Computed values

Formula; System; Theory; Remark; Highest occupied level relative to that of the polar Pca2_1 film, aligned at the anions [eV]; Conduction band minimum relative to that of the polar Pca21 film (aligned at the anions) [eV]
Sr-doped tetragonal (P42/nmc) Hf₀.₅Zr₀.₅O₂ with Sr on 6.25% of cation sites and compensating vacancies on 3.12% of O sites; clamped to the polar phase's (001) plane at -2% biaxial strain, in its own lowest orientation, one quasi-random Hf15Zr15Sr2O62 cell; HSE06 on r2SCAN+rVV10 geometries; "not checked against measurements; the tetragonal cell is distorted, and is tetragonal only on average"; 0.02; 0.31